Calculated properties

Within r2SCAN+U, GaGeMoO6 in P42nm, #102 is found to have a mean spins with what they induce (Mo) of 1 μB. Cs2NiMnBr6 in R-3m was studied in r2SCAN+U+rVV10, where its mean spins with what they induce (Mn) equals 5 μB. Sc2TiTe4 in C2/m, #12 was studied in r2SCAN meta-GGA, where its mean spins with what they induce (Ti) equals 1.67 μB. Within r2SCAN+U, Bi2CuTiO6 in P21/c, #14 is found to have a mean spins with what they induce (Cu) of 1 μB. Tl5FeBr8 in I-4, #82 was studied in r2SCAN+U+rVV10, where its mean spins with what they induce (Fe) equals 5 μB. ZrMoCr in Imma, #74 was studied in r2SCAN meta-GGA, where its mean spins with what they induce (Cr) equals 1.29 μB. Within r2SCAN+U, Bi2ZnVO6 in Cm, #8 is found to have a mean spins with what they induce (V) of 1 μB. Within r2SCAN+U, Y4NiMn3O12 in P-1 (remark: Some of its fitted couplings may be false, so none of these values can be relied on) is found to have a mean spins with what they induce (Ni) of 2 μB. Within r2SCAN+U, Cs2TlFeO4 in I-4, #82 is found to have a mean spins with what they induce (Fe) of 5 μB. HfTiAu6 in Pmm2 was studied in r2SCAN meta-GGA, where its mean spins with what they induce (Ti) equals 0.38 μB. SrAg2InF8 in P-1, #2 was studied in r2SCAN meta-GGA, where its mean spins with what they induce (Ag) equals 0.50 μB. Within r2SCAN meta-GGA, CrON in C2/m, #12 is found to have a mean spins with what they induce (Cr) of 2 μB.